| Compound | Symmetry | System | Functional | Remark | Result |
|---|---|---|---|---|---|
| Cl at the asymmetric 52.2° grain boundary (3 -4 0)/(2 -11 10) (Σ75) in CsCl-type RuAl | - | lowest arrangement found, 3.0 solute atoms per nm² | r²SCAN | the solute changed the boundary's structure; a lower structure may exist | shortest Cl-Al distance 2.25 Å; mean Bader charge of the Cl solute atoms -0.85 e; mean Voronoi volume of the Cl solute atoms 19.2 Å³ |
| IrAl | Pm3̄m | Cl hopping between interstitial positions, at the top of the highest barrier on the 3D diffusion pathway, 4 Al and 2 Ir neighboring Cl | r²SCAN | the real crystal is probably full of vacancies, unlike this ideal one | shortest Cl-Al distance 2.08 Å; shortest Cl-Ir distance 2.13 Å; distance of Cl from the nearest ideal Ir site 1.57 Å; length of Cl's hop 1.05 Å |
| OsAl | Pm-3m | Cl trapped at a vacancy of Os, Cl next to 8 Al and 5 Os | r²SCAN | - | shortest Cl-Al distance 2.57 Å; shortest Cl-Os distance 2.58 Å; distance of Cl from the nearest ideal Os site (a vacated one) 0.42 Å |
| CuAl₂ | I4/mcm | Cl at an interstitial site, most stable position, Cl coordination: 4 Al | r²SCAN | - | shortest Cl-Al distance 2.35 Å; distance of Cl from the nearest ideal Al site 1.81 Å |
| RhAl | Pm-3m | Cl trapped at a vacancy of Rh, Cl next to 8 Al and 5 Rh | r²SCAN | - | shortest Cl-Al distance 2.44 Å; shortest Cl-Rh distance 2.62 Å; distance of Cl from the nearest ideal Rh site (a vacated one) 0.46 Å |
| AuAl₂ | Fm3̄m | Cl at an interstitial site, another low-energy configuration, Cl with 2 Al and 2 Au neighbors and 1.67 Å from the closest Al site of the perfect crystal, host Al pushed off-site | r²SCAN | - | shortest Cl-Al distance 2.26 Å; shortest Cl-Au distance 2.46 Å |